Formula & Space group & System & Functional & Mean surface energy γ [J/m2] & Average of the principal surface stresses (mean of both faces, tension positive) [N/m] \\
\hline
Na6CoS4 & P6_3mc & (0001)-oriented surface, top layer a half layer of Na, then 3 Na and S and, on the other side, top layer a half layer of Na, then Co & r2SCAN & 0.49 & -0.1 \\
C15 LuAl2 & - & (111)-oriented surface, top layer Lu, then Al and, on the other side, top layer 3 Al, then Lu & r2SCAN & 1.43 & 1.4 \\
Pd5HgSe & P4/mmm & (101)-oriented surface, top layer Pd, then Pd and Pd and, on the other side, top layer Pd, then Pd and HgSe & r2SCAN & 1.14 & 0.4 \\
RuRh4Al5 & P4/mmm & (001) surface, ending in Al over Ru and, on the other side, ending in Rh over Al & r2SCAN & 2.64 & 0.1 \\
BiHgN & P-1 & (011) surface, ending in 0.5 Hg (out of BiHg) over N and, on the other side, ending in BiHg0.5 (out of BiHg) over Hg & r²SCAN+rVV10 & 0.21 & 0.1 \\
Ag2GaBSe4 & I-4 & (101) surface, ending in Se over Ga and, on the other side, ending in Ag over Se and Ag & r2SCAN & 0.39 & -0.2 \\
Ti4C3N & Pm-3m & (100)-oriented surface, top layer Ti2C2, then Ti2CN and, on the other side, top layer Ti2CN, then Ti2C2 & r2SCAN & 1.67 & 3.5 \\
In3GaSb4 & I-42m & (110) surface, ending in Sb over 2 In and, on the other side, ending in InGaSb2 over Sb & r²SCAN+rVV10 & 0.58 & 0.4 \\
Y3AlC3 & Pmma & (101) surface, ending in C over C and, on the other side, ending in Y over Al & r²SCAN+rVV10 & 1.48 & 0.0 \\
Pd5ZnP & P4/mmm & (001)-oriented surface, top layer 2 Pd, then P and, on the other side, top layer PdZn, then 2 Pd & r2SCAN & 1.43 & 1.7 \\
YCu4Al8 & I4/mmm & (100)-oriented surface, top layer a half layer of Al, then Al and 4 Cu and, on the other side, top layer a half layer of Al, then YAl4 & r2SCAN & 1.18 & 2.4 \\
Ca5Ga3 & I4/mcm & (110) surface, ending in 2 Ca over Ca2Ga2 and, on the other side, ending in Ga over Ca4Ga2 & r2SCAN & 0.80 & 0.0 \\